## MgRhZr₂ (P4mm)
PET-MAD-S 1.6 (machine-learned potential) results
Voigt–Reuss–Hill shear modulus: 41.57 GPa
polycrystalline Young's modulus (Hill): 106.5 GPa
elastic stiffness coefficient c11: 144.8 GPa
elastic stiffness coefficient c12: 60.69 GPa
elastic stiffness coefficient c13: 63.82 GPa
elastic stiffness coefficient c33: 86.22 GPa

## ScZrPd6 (P4/mmm)
optB88-vdW results
D(E) averaged from about 0.2 eV below to about 0.2 eV above EF: 0.329 states/eV per atom

## MgGa2Ge (P4/mmm)
DFT-PBEsol results
mean atomic volume: 18.0 Å3/atom

## BaGaOP (P3m1)
DFT-PBEsol results
remark: doubtful
effective mass of electrons: 0.30 m_0

## Ta4Rh3 (P6/mmm)
DFT-PBEsol results
elastic stiffness coefficient c33: 507.4 GPa
elastic stiffness coefficient c44: 86.28 GPa
νH: 0.280
polycrystalline longitudinal elastic wave velocity vl: 5.308 km s⁻¹
polycrystalline transverse sound velocity: 2.934 km s⁻¹
θD from the mean sound velocity: 387.0 K

## Pd5Cu (P-62m)
DFT (r2SCAN) results
mean atomic volume: 14.5 Å3/atom

## CGeSi₅Sn (Pmm2), [001], [010] shear strain component = +2.25%
DFT-PBEsol results
remark: without LO-TO splitting
highest-frequency Γ mode without LO–TO splitting: 669 1/cm

## Al₂AsIn₂N₂P (Pmm2), -1% biaxial strain parallel to (100)
hybrid DFT (HSE06) results
remark: without LO-TO splitting
highest-frequency Γ mode without LO–TO splitting: 593 1/cm

## Au₃In₄ (Cmmm)
DFT-PBEsol results
formation energy from the elements: -0.15 eV atom⁻¹

## AgC₂Rb (P4/mmm)
DFT (LDA) results
formation energy from the elements: 0.57 eV atom⁻¹

## chalcopyrite BCuSe₂
r2SCAN+D3(BJ) results
calculated bandgap: 1.68 eV

## Ag₇Cu (Fmmm)
WC results
lowest zone-centre optic mode frequency (negative when imaginary): 63.52 1/cm

## face-centered cubic Pd, [110] axis strained uniaxially by +3.6%
DFT (LDA) results
D(E) averaged from about 0.2 eV below to about 0.2 eV above EF: 2.069 states/eV per atom
average electron speed at the Fermi level: 3.101 10⁵ m/s
unscreened plasma energy averaged over polarisation directions: 7.753 eV
bulk resistivity × MFP, directional mean: 3.928 10⁻¹⁶ Ω m²
strain energy Es: 6.522 meV per atom
uniaxial stress (+ tensile, − compressive): 3.408 GPa
experiment: unstrained Pd (Fm-3m): plasma energy = 5.67 eV (from infrared Drude fit, optical)

## AlGa₃InN₅ (Imm2)
PET-OMat-S (machine-learned potential) results
formation energy from the elements: -0.56 eV atom⁻¹

## KScTe₂ (P6₃/mmc), lattice fixed to that of RbScTe₂
DFT (LDA) results
remark: without LO-TO splitting
highest-frequency Γ mode without LO–TO splitting: 245 1/cm

## Ge₃RuSr (I4mm)
LAK results
formation energy from the elements: -0.35 eV atom⁻¹